1. triclinic Gd8Lu7GaO24 (P-1): r2SCAN meta-GGA (remark: the magnetic order is undecided) largest atom-resolved magnetic moment 6.85 μB, magnetic polarization J 0.00 T, lowest energy among non-FM spin configurations, referenced to FM -1 meV per magnetic atom
2. orthorhombic BaSi (Cmcm): r2SCAN meta-GGA bulk modulus B 35 GPa